With PBE+D3(BJ), we obtain for CdZnSSe [P3m1, no. 156] a ΔE_f of -0.62 eV atom⁻¹.

Calculations on TaBiP2O10 [Pm, no. 6] with PBE yield a ΔE_f of -1.55 eV atom⁻¹.

With PET-OMat-S (machine-learned potential), we obtain for AuCu4In3 [P-6m2, no. 187] a ΔE_f of 0.17 eV atom⁻¹.

Calculations on RuCo2NiSi8 [Pmmm, no. 47] with PBE (remark: doubtful: it includes the strain energy of another functional's geometry) yield a ΔE_f of -0.33 eV atom⁻¹.

With PBE+U, we obtain for Eu2SrTi3O9 [P6_3/mmc, no. 194] a ΔE_f of -3.50 eV atom⁻¹.

With PW91, we obtain for Mg2GeSiN4 [P21] (remark: doubtful: it includes the strain energy of another functional's geometry) a ΔE_f of -0.87 eV atom⁻¹.

With MACE-MPA-0 (machine-learned potential), we obtain for Sn3Si4C5Ge2 [Cm, no. 8] a ΔE_f of 0.30 eV atom⁻¹.

With PET-OMat-S (machine-learned potential), we obtain for WTi3 [P2/m] a ΔE_f of 0.00 eV atom⁻¹.

With MACE-MPA-0 (machine-learned potential), we obtain for HgBe2S3 [P6_3mc, no. 186] a ΔE_f of -0.62 eV atom⁻¹.

Calculations on a sheet of BiSc3SeTe5 with r2SCAN yield a ΔE_f of -1.04 eV atom⁻¹.

Calculations on a 2D slab of YGe2SbS5 with SCAN (remark: doubtful: it includes the strain energy of another functional's geometry) yield a ΔE_f of -0.78 eV atom⁻¹.

Calculations on HfZrNbN3 [P2_1/m, no. 11] with PBE yield a ΔE_f of -1.53 eV atom⁻¹.

With PBEsol, we obtain for InSbO2 [R-3m, no. 166] a ΔE_f of -0.82 eV atom⁻¹.

With PBE, we obtain for Hf3Co4Ni2Si6 [C2/m, no. 12] (remark: doubtful: it includes the strain energy of another functional's geometry) a ΔE_f of -0.71 eV atom⁻¹.

Calculations on TaTiO4 [Cmmm, no. 65] with PBE yield a ΔE_f of -2.86 eV atom⁻¹.

With r2SCAN+SOC, we obtain for Ta2Br [C2/m, no. 12] (remark: doubtful: it includes the strain energy of another functional's geometry) a ΔE_f of 0.12 eV atom⁻¹.